compound	space group	theory	V/N [Å³ per atom]
orthorhombic BaCu4LaO8	Immm, No. 71	r²SCAN	14